Calculations on CrIr5 (Cmmm) with MACE-MPA-0 (machine-learned potential) yield a volume per atom of 14 Å³ per atom.
Calculations on TaNbCo6 (Fm-3m) ((110)-plane biaxial strain: +1%) with r²SCAN yield a volume per atom of 12 Å³ per atom.
Calculations on MnFe2Co (R-3m) with MEAM (force field) yield a volume per atom of 12 Å³ per atom.
With r²SCAN, we obtain for tungsten digermanide (WGe2) (I4/mmm) ((001)-plane biaxial strain: -1%) a strain along the (001) plane normal of 0.487 %.
With r²SCAN, we obtain for Ni3Ga2Al (P4/mmm) a length of lattice vector a of 2.887 Å, a c-axis lattice parameter of 8.530 Å, a crystal density of 7.997 g/cm3 and an average distance from each atom to its closest neighbor of 2.486 Å.
With r²SCAN, we obtain for LaTlSSe (P-6m2) a ΔHf of -1.7 eV atom⁻¹.
Calculations on RbKPdBr4 (Pmmm) ([001], [100] shear strain component = +3.38%) with rSCAN yield a computed smallest valence-to-conduction band gap at the same k-point of 1.445 eV.
Calculations on Co2NiAl (P4/mmm) with r²SCAN (remark: doubtful: the cell and its end members may not have kept one structure) yield a mixing energy relative to Ni3Al and Co3Al in the Pm-3m structure of 4.381 meV atom⁻¹.